* delta′-Ti₂N, (100) face, 6.2-Å-thick slab: GGA-PBEsol surface energy 2.08 J m-2
* hexagonal FeGe, (101̄0) face, 11.5-Å-thick slab: PET-OMat-S (machine-learned potential) surface energy 1.25 J m-2
* TaW₂Mo (space group Cmm2, No. 35), (010) face, 9.0-Å-thick slab: GGA-PBEsol surface energy 3.22 J m-2
* ordered RuGe₀.₅Si₀.₅ (space group P2₁, No. 4), (100) face, 9.6-Å-thick slab: GGA-PBE surface energy 1.77 J m-2
* FeCo₄ (space group C2/m, No. 12), (001) face, 5.3-Å-thick slab: GGA-PBEsol surface energy 2.95 J m-2
* rhombohedral Ni₃C, (101̄0) face, 5.2-Å-thick slab: PET-OMat-S (machine-learned potential) surface energy 2.17 J m-2
* rutile SnO₂, (100) face, 11.9-Å-thick slab: rigid-ion Morse (force field) surface energy 2.20 J m-2
* theta-Al2O3 (space group C2/m), (001) surface, 22.0 Å film: MACE-MPA-0 (machine-learned potential) surface energy 1.35 J m-2 [experiment: Al2O3 (phase not stated): mean surface energy 0.905 J/m² (face)]
* C54 TiGe₂ (space group Fddd, No. 70), (100) face, 6.3-Å-thick slab: GGA-PBEsol surface energy 1.83 J m-2
* CoAg (space group R3̄m, No. 166), (112̄0) face, 9.5-Å-thick slab: GGA-PBE surface energy 1.02 J m-2
* NiSi2 (space group Fm-3m), (111) surface, 12.4 Å film: GGA-PBE (remark: doubtful: it includes the strain energy of another functional's geometry) surface energy 1.01 J m-2
* fluorite-type PbF₂, (111) face, 10.4-Å-thick slab: PET-MAD-S 1.6 (machine-learned potential) surface energy 0.30 J m-2